First-principles data

Task: estimate the DFT (r2SCAN) result for an O atom (bonded to 2 In and 2 Zn; to 2 In and 1 Zn without the defect; 3.83 Å from the defect) at interstitial H (charge +1; as a hydroxyl; nearest metals Zn at 2.3 Å, Zn at 2.4 Å, Zn at 2.5 Å, Zn at 2.8 Å and In at 3.3 Å) in amorphous In-Zn oxide (In:Zn = 1:3) (remark: not checked against measurements; a learned potential made the glass; includes a lasting rearrangement of the glass; without the cell's charged background, about 0.2 eV higher per unit of positive charge; with the core hole its sign may differ).
Answer: O 1s binding energy shift in the initial-state approximation, relative to the O mean in the pristine film -0.01 eV and initial-state O 1s core-level binding energy shift relative to the same atom in the defect-free structure 0.46 eV

Q: What does DFT (r2SCAN) give for an O atom (bonded to 1 In and 2 Ga; 3.81 Å from the defect) at interstitial H (charge -1; as H on metal; nearest metals In at 1.8 Å, Ga at 2.3 Å, Ga at 2.5 Å, In at 3.0 Å and In at 3.1 Å) in amorphous indium gallium oxide with an atomic In:Ga ratio of 1:2 (remark: not checked against measurements; a learned potential made the glass; usually not the lowest form at this charge; without the cell's charged background, about 0.2 eV higher per unit of positive charge; with the core hole its sign may differ)?
A: The O 1s binding energy shift in the initial-state approximation, relative to the O mean in the pristine film is -0.50 eV and the initial-state O 1s core-level binding energy shift relative to the same atom in the defect-free structure is -0.04 eV.

Task: estimate the DFT (r2SCAN) result for an O atom (bonded to 3 Ga; 3.21 Å from the defect) at interstitial H (charge +1; as a hydroxyl; nearest metals Zn at 2.4 Å, Ga at 2.6 Å, In at 2.7 Å, Ga at 2.9 Å and Ga at 3.3 Å) in amorphous In-Ga-Zn oxide (In:Ga:Zn = 1:4:1) (remark: not checked against measurements; a learned potential made the glass; without the cell's charged background, about 0.2 eV higher per unit of positive charge; with the core hole its sign may differ).
Answer: O 1s binding energy shift in the initial-state approximation, relative to the O mean in the pristine film -0.08 eV and initial-state O 1s core-level binding energy shift relative to the same atom in the defect-free structure -0.06 eV

Q: What does DFT (r2SCAN) give for an O atom (bonded to 1 Ga and 2 Zn; 3.23 Å from the defect) at interstitial H (charge -1; as a hydroxyl; nearest metals Ga at 2.4 Å, Ga at 2.5 Å, Ga at 2.6 Å, Ga at 2.8 Å and Zn at 3.0 Å) in amorphous gallium zinc oxide with an atomic Ga:Zn ratio of 2:1 (remark: not checked against measurements; a learned potential made the glass; metals trap two of the electrons; includes a lasting rearrangement of the glass; without the cell's charged background, about 0.2 eV higher per unit of positive charge; with the core hole its sign may differ)?
A: The O 1s binding energy shift in the initial-state approximation, relative to the O mean in the pristine film is -1.33 eV and the initial-state O 1s core-level binding energy shift relative to the same atom in the defect-free structure is 0.05 eV.

Q: What does DFT (r2SCAN) give for an O atom (bonded to 3 In; 2.51 Å from the defect) at an O vacancy (charge +2; the missing O was bonded to 3 In and 1 Zn; nearest metals Zn at 2.0 Å, In at 2.4 Å, In at 2.5 Å, In at 2.6 Å and In at 3.3 Å) in amorphous indium zinc oxide with an atomic In:Zn ratio of 2:1 (remark: not checked against measurements; a learned potential made the glass; without the cell's charged background, about 0.2 eV higher per unit of positive charge; with the core hole its sign may differ)?
A: The O 1s binding energy shift in the initial-state approximation, relative to the O mean in the pristine film is 0.13 eV and the initial-state O 1s core-level binding energy shift relative to the same atom in the defect-free structure is 0.56 eV.

Q: What does DFT (r2SCAN) give for an O atom (bonded to 1 In, 1 Ga and 1 Zn; 2.99 Å from the defect) at an O vacancy with one H 2.7 Å away (charge -1; as H on metal; the missing O was bonded to 1 Ga and 2 Zn; the metals nearest to the vacant site are Ga at 1.4 Å, Zn at 1.8 Å, Ga at 2.9 Å, Zn at 3.4 Å and Ga at 3.7 Å) in a-InGaZnO4 (low density, 5.53 g/cc) (remark: not checked against measurements; a learned potential made the glass; metals trap two of the electrons, and in HSE06 such forms are almost never as stable as charge +1; without the cell's charged background, about 0.2 eV higher per unit of positive charge; with the core hole its sign may differ)?
A: The O 1s binding energy shift in the initial-state approximation, relative to the O mean in the pristine film is -0.42 eV and the initial-state O 1s core-level binding energy shift relative to the same atom in the defect-free structure is 0.11 eV.

Task: estimate the DFT (r2SCAN) result for an O atom (bonded to 2 In and 1 Ga; 2.26 Å from the defect) at an O vacancy holding two H (charge +2; as one H on metal and a hydroxyl; the missing O was bonded to 1 In, 2 Ga and 1 Zn; nearest metals Ga at 1.7 Å, Zn at 2.0 Å, In at 2.2 Å, Ga at 2.9 Å and In at 3.8 Å) in amorphous multicomponent oxide with In, Ga and Zn cations in a mole ratio of 2:1:1 (remark: not checked against measurements; a learned potential made the glass; without the cell's charged background, about 0.2 eV higher per unit of positive charge; with the core hole its sign may differ).
Answer: O 1s binding energy shift in the initial-state approximation, relative to the O mean in the pristine film -0.31 eV and initial-state O 1s core-level binding energy shift relative to the same atom in the defect-free structure 0.14 eV

Q: What does DFT (r2SCAN) give for an O atom (bonded to 2 In and 1 Zn; 2.79 Å from the defect) at an O vacancy (charge +2; the missing O was bonded to 2 In and 2 Zn; nearest metals Zn at 2.3 Å, In at 2.4 Å, In at 2.4 Å, Zn at 2.7 Å and In at 3.8 Å) in amorphous In-Zn oxide (In:Zn = 5:1) (remark: not checked against measurements; a learned potential made the glass; without the cell's charged background, about 0.2 eV higher per unit of positive charge; with the core hole its sign may differ)?
A: The O 1s binding energy shift in the initial-state approximation, relative to the O mean in the pristine film is -0.13 eV and the initial-state O 1s core-level binding energy shift relative to the same atom in the defect-free structure is 0.38 eV.